| Compound | Space group | Case | Method | Remark | Result |
|---|---|---|---|---|---|
| Al2O3 | R-3c, no. 167 | corundum lattice, stretched along [2-1-10] with full lateral and shear relaxation | DFT (PBEsol) | the same calculation in r2SCAN missed its lab check; in r2SCAN an instability sets in before the peak | ideal tensile strength (first maximum of the true stress) 39.3 GPa |
| Ag | Fm-3m, no. 225 | [110] tensile deformation with full transverse and shear relaxation | RPBE | the same calculation in r2SCAN missed its lab check | ideal tensile strength (first maximum of the true stress) 2.15 GPa |
| LiTaO3 | R3c, no. 161 | LiNbO3-type, uniaxial tension along [0001], other stress components relaxed | r2SCAN meta-GGA | this method missed its lab check; in r2SCAN an instability sets in before the peak | ideal tensile strength (first maximum of the true stress) 31.7 GPa; ideal strength to Young's modulus ratio 0.133 |
| Ge | Fd-3m, no. 227 | periodically ordered alloy containing 1 Ti_Ge per 16 Ge lattice sites, electrically neutral F-43m cell of Ge15Ti, tensile test along [111], fully relaxed apart from the imposed strain | r2SCAN meta-GGA | not checked against measurements; earlier instabilities weren't tested | ideal tensile strength (first maximum of the true stress) 12.9 GPa; engineering strain at the peak of the tensile stress–strain curve 18.6 %; change in ideal tensile strength relative to the pure host -11.4 % |
| perfect crystal of bcc Mo | - | pulled normal to (112) at 0 K with the lateral lattice held and no shear, in its smallest cell, which allows no slip | r2SCAN meta-GGA | not checked against measurements | peak normal stress σ_max in an ab initio tensile test 44.3 GPa |
| TiSi2 | Fddd, no. 70 | C54 crystal, b axis shortest and c longest, stretched parallel to [011], all but the axial stress relaxed | r2SCAN meta-GGA | this method missed its lab check; in r2SCAN an instability sets in before the peak | ideal tensile strength (first maximum of the true stress) 28.4 GPa; ideal strength to Young's modulus ratio 0.081 |
| CaF2 | Fm-3m | fluorite-type structure, in tension along [110], other stresses relaxed | HSE06 on r2SCAN geometries | the same calculation in r2SCAN missed its lab check; in r2SCAN an instability sets in before the peak | tensile σ_ideal (estimated at r2SCAN ε_peak) 11.1 GPa |
| BaTiO3 | P4mm, no. 99 | tetragonal perovskite structure, in tension along [001], other stresses relaxed | HSE06 on r2SCAN geometries | the same calculation in r2SCAN missed its lab check; in r2SCAN the structure is unstable, or nearly so, even before it's strained; another distortion may set in much earlier; the structure may change to another form before the highest stress; the functionals may not fail in the same way; earlier instabilities weren't tested | tensile σ_ideal (estimated at r2SCAN ε_peak) 17.7 GPa |
| Ta | Im-3m, no. 229 | [100] tensile test at a constant confining pressure of 4 GPa, other stresses relaxed, stress and strain measured from the hydrostatically compressed state | DFT (PBEsol) | not checked against measurements | ideal tensile strength (first maximum of the true stress) 16.2 GPa; engineering strain at the peak of the tensile stress–strain curve 16.6 % |
| GaAs | F-43m, no. 216 | periodically ordered alloy containing 1 Al_Ga per 8 Ga lattice sites, electrically neutral F-43m cell of Ga7AlAs8, tensile test along [111], fully relaxed apart from the imposed strain | RPBE | not checked against measurements; earlier instabilities weren't tested | ideal tensile strength (first maximum of the true stress) 9.79 GPa; engineering strain at the peak of the tensile stress–strain curve 14.2 %; change in ideal tensile strength relative to the pure host 2.3 % |
| RuAl | Pm-3m | in tension along [211], other stresses relaxed | r2SCAN meta-GGA | this method missed its lab check; run without spin, though a magnetic state lies lower at the highest stress; in r2SCAN an instability sets in before the peak | ideal tensile strength (first maximum of the true stress) 27.6 GPa; ideal strength to Young's modulus ratio 0.090 |
| Si | Fd-3m, no. 227 | [111] tensile deformation with full transverse and shear relaxation | r2SCAN meta-GGA | this method missed its lab check | ideal tensile strength (first maximum of the true stress) 21.4 GPa; ideal strength to Young's modulus ratio 0.111 |